Calculated properties

Compound	System	Method	Remark	NQCC C_Q for ¹⁷O [MHz]	Asymmetry parameter η of the electric field gradient tensor
a-GaZnO (Ga:Zn = 2:1)	O atom (of a hydroxyl; neighbours Ga at 1.84 Å (which has 4 O), Zn at 2.00 Å (4 O); H at 0.973 Å; 0.97 Å from the defect) at interstitial H (charge +1; as a hydroxyl; nearest metals Ga at 2.5 Å, Zn at 2.6 Å, Ga at 3.2 Å, Zn at 3.3 Å and Ga at 3.3 Å)	HSE06 on r2SCAN geometries	such values missed their lab check; a learned potential made the glass; includes a lasting rearrangement of the glass; the sign means little, as η is near 1	7.42	0.87